Calculated properties

Crystal	Space group	System	Method	Result	experiment
orthorhombic ordered W0.75Mo0.25O3	#25	at 8 GPa	DFT-r2SCAN	cell length a 5.261 Å; cell length b 10.53 Å; c lattice constant 3.880 Å; theoretical density 6.487 g/cm^3; average distance from each atom to its closest neighbor 1.811 Å; shortest W–neighbor distance in the first coordination shell 1.758 Å	-
wurtzite AlAs	-	+1% uniaxial strain along [0001]	DFT-PBEsol	cell length a 4.000 Å; c lattice constant 6.654 Å; theoretical density 3.670 g/cm^3; average distance from each atom to its closest neighbor 2.460 Å; shortest Al–neighbor distance in the first coordination shell 2.460 Å; distance from Al to its farthest first-shell neighbor 2.480 Å	unstrained AlAs (F-43m): density 3.73 g/cm³ (300 K)
Sc2InSe	R3m	-	DFT-r2SCAN	cell length a 3.652 Å; c lattice constant 23.54 Å; theoretical density 5.200 g/cm^3; average distance from each atom to its closest neighbor 2.776 Å	-
Fe7Ni3	C2/m	-	DFT-PBEsol	cell length a 12.81 Å; cell length b 3.442 Å; c lattice constant 4.997 Å; theoretical density 8.706 g/cm^3; average distance from each atom to its closest neighbor 2.444 Å; conventional unit cell angle β 101.0 deg	-
cubic Ir7Hg	#225	-1% biaxial strain in the (111) plane	DFT-r2SCAN	cell length a 7.786 Å; theoretical density 21.76 g/cm^3; average distance from each atom to its closest neighbor 2.737 Å; shortest Hg–neighbor distance in the first coordination shell 2.737 Å; distance from Hg to its farthest first-shell neighbor 2.768 Å; strain along the (111) plane normal 0.695 %	-
monoclinic KRb5Ag2Br4	#12	-1.5% uniaxial strain along [100]	DFT-HSE06	cell length a 8.511 Å; cell length b 15.16 Å; c lattice constant 8.686 Å; theoretical density 3.156 g/cm^3; average distance from each atom to its closest neighbor 3.462 Å; shortest Rb–neighbor distance in the first coordination shell 3.449 Å	-
monoclinic HfPd2Se6	#12	-1% biaxial strain in the (010) plane	r2SCAN+rVV10	cell length a 12.10 Å; cell length b 3.723 Å; c lattice constant 10.24 Å; theoretical density 6.996 g/cm^3; average distance from each atom to its closest neighbor 2.525 Å; shortest Pd–neighbor distance in the first coordination shell 2.473 Å	-
monoclinic CaCdNb4O12	#12	-1.5% uniaxial strain along [010]	DFT-HSE06	cell length a 11.15 Å; cell length b 8.969 Å; c lattice constant 5.289 Å; theoretical density 5.090 g/cm^3; average distance from each atom to its closest neighbor 2.010 Å; shortest Nb–neighbor distance in the first coordination shell 1.955 Å	-
monoclinic Ge6Se5Te	#12	at 2 GPa	DFT-r2SCAN	cell length a 17.37 Å; cell length b 3.957 Å; c lattice constant 8.088 Å; theoretical density 5.870 g/cm^3; average distance from each atom to its closest neighbor 2.688 Å	-
rhombohedral In3Al4P4As3	#160	-	DFT-HSE06	cell length a 4.050 Å; c lattice constant 69.91 Å; theoretical density 4.019 g/cm^3; average distance from each atom to its closest neighbor 2.455 Å; shortest P–neighbor distance in the first coordination shell 2.374 Å; distance from P to its farthest first-shell neighbor 2.555 Å	-
trigonal Pb5CdSeTe5	#156	-1.6% biaxial strain in the (0001) plane	DFT-HSE06	cell length a 4.444 Å; c lattice constant 22.42 Å; theoretical density 8.077 g/cm^3; average distance from each atom to its closest neighbor 3.143 Å; shortest Pb–neighbor distance in the first coordination shell 3.087 Å; distance from Pb to its farthest first-shell neighbor 3.253 Å	-
triclinic CuCoCl3I	#1	-	DFT-PBEsol	cell length a 5.578 Å; cell length b 5.795 Å; c lattice constant 6.245 Å; theoretical density 3.642 g/cm^3; average distance from each atom to its closest neighbor 2.242 Å	-